First-principles data

DFT-PBEsol run on ordered Al0.2Ga0.8N (space group I4/m, tetragonal) finished: θD from elastic constants = 772.7 K